| formula | symmetry | case | functional | remark | ionization potential [eV] | experiment |
|---|---|---|---|---|---|---|
| 4H-silicon carbide | - | (11-20)-oriented surface, terminated by SiC over SiC, from the bulk band edges | DFT (r2SCAN) | - | 6.07 | SiC (cubic, F-43m): ionisation energy = 7 eV (photoemission threshold) |
| double perovskite NaNd2IrO6 | - | (0 0 1)-oriented surface, terminated by NdO over NdO, from the bulk band edges | DFT (r2SCAN) | 4f levels left out | 3.39 | - |
| lithium closo-decaborate | P6_422 | (0001)-oriented surface, terminated by 2 H over Li, from the bulk band edges | hybrid DFT (HSE06) | - | 7.42 | - |
| LiPdGaF6 | P-31c | (0001)-oriented surface, terminated by half a layer of Pd over 3 F, from the bulk band edges | hybrid DFT (HSE06) | - | 9.79 | - |
| Sn2GeF8 | C2/m | (0 0 1)-oriented surface, terminated by Sn over F, from the bulk band edges | hybrid DFT (HSE06) | - | 7.03 | - |
| KNaEuNbO5 | P4/nmm | (0 0 1)-oriented surface, terminated by half a layer of K over O, from the bulk band edges | DFT (r2SCAN) | - | 4.00 | - |
| Ba4Ru3O10 | Cmce | (0 1 0)-oriented surface, terminated by O over Ba and RuO, from the bulk band edges | hybrid DFT (HSE06) | - | 3.24 | - |
| Sc3SbO7 | C222_1 | (0 0 1)-oriented surface, terminated by Sc2O3 over 2 O, from the bulk band edges | DFT (r2SCAN) | - | 5.27 | - |
| Rb2LiLa(BO3)2 | P2_1/c | (0 0 1)-oriented surface, terminated by BO over Rb, from the bulk band edges | hybrid DFT (HSE06) | - | 5.51 | - |
| La3BiSe6 | Cmc2_1 | (0 1 0)-oriented surface, terminated by Bi over 3 Se and 3 La, from the bulk band edges | r2SCAN+rVV10 | - | 5.88 | - |
| La3NbO7 | Cmcm | (001) surface, ending in 2 O over LaNb, from the bulk band edges | hybrid DFT (HSE06) | - | 6.73 | - |
| CuGaTeS | I2_12_12_1 | (1 1 0)-oriented surface, terminated by CuGaS2 over CuGaTe2, from the bulk band edges | DFT (r2SCAN) | - | 5.05 | - |
| La3Au3Bi4 | I-43d | (1 1 0)-oriented surface, terminated by LaAu over Bi, from the bulk band edges | hybrid DFT (HSE06) | - | 4.09 | - |
| Rb4Fe2S5 | P-1 | (001) surface, ending in S over Rb, from the bulk band edges | hybrid DFT (HSE06) | - | 4.43 | - |
| lead aluminate | Ama2 | (0 1 0)-oriented surface, terminated by half a layer of O over Pb, from the bulk band edges | DFT (r2SCAN) | - | 6.83 | - |
| BaTiO3 | Amm2 | (100) surface, ending in BaO over TiO2, from the bulk band edges | hybrid DFT (HSE06) | - | 3.75 | - |
| Bi2CoO3(SO4) | Pbcm | (1 2 1)-oriented surface, terminated by O over Co (out of CoO), O (out of CoO) and BiO, from the bulk band edges | r2SCAN+U+rVV10 | - | 6.19 | - |
| β-gallium oxide | - | (0 0 1)-oriented surface, terminated by O over Ga, from the bulk band edges | DFT (r2SCAN) | - | 8.35 | - |
| Ag2GaBSe4 | I-4 | (1 1 0)-oriented surface, terminated by Se over AgGa, from the bulk band edges | DFT (r2SCAN) | - | 5.56 | - |
| Ti3Sn2O10 | Cmm2 | (0 1 0)-oriented surface, terminated by 5 O over Ti6Sn4O10, from the bulk band edges | hybrid DFT (HSE06) | - | 8.23 | - |
| NiPtO3 | R-3 | (0001)-oriented surface, terminated by Ni over 3 O, from the bulk band edges | hybrid DFT (HSE06) | - | 6.31 | - |
| magnesium diselenite | Pbcn | (0 1 0)-oriented surface, terminated by 2 O over 2 Se and MgO3, from the bulk band edges | DFT (r2SCAN) | - | 6.57 | - |
| Y3CuGeS7 | P6_3 | (10-10)-oriented surface, terminated by S over S and Y, from the bulk band edges | hybrid DFT (HSE06) | - | 6.29 | - |
| MgHg2Te3 | Cmc21 | (100) surface, ending in HgTe over MgTe, from the bulk band edges | hybrid DFT (HSE06) | - | 5.65 | - |
| sodium stannate trihydrate | R-3 | (10-11)-oriented surface, terminated by OH over Na, from the bulk band edges | hybrid DFT (HSE06) | - | 6.43 | - |
| Rb2BiMoO4(PO4) | Ibca | (0 1 1)-oriented surface, terminated by Rb over BiO, from the bulk band edges | hybrid DFT (HSE06) | - | 6.08 | - |
| Zn2Sn2As3P | C2 | (1 1 0)-oriented surface, terminated by half a layer of As over Zn, from the bulk band edges | hybrid DFT (HSE06) | - | 4.89 | - |
| half-Heusler ThNiSn | - | (1 1 1)-oriented surface, terminated by Th over Ni, from the bulk band edges | DFT (r2SCAN) | - | 2.58 | - |
| GaCr(BO3)2 | R-3 | (10-14)-oriented surface, terminated by 2 O over GaCrB2O2, from the bulk band edges | hybrid DFT (HSE06) | - | 8.41 | - |
| β-vanadium pentoxide | - | (1 0 -2)-oriented surface, terminated by half a layer of O over O (out of VO), O, V, V (out of VO), half a layer of O and O, from the bulk band edges | r2SCAN+rVV10 | - | 9.17 | - |
| Ba3Tb2O5Cl2 | I4/mmm | (0 0 1)-oriented surface, terminated by Cl over Ba, from the bulk band edges | DFT (r2SCAN) | 4f levels left out | 5.72 | - |
| Sb2O(SO4)2 | P4_12_12 | (0 0 1)-oriented surface, terminated by O over SbO, from the bulk band edges | DFT (r2SCAN) | - | 7.15 | - |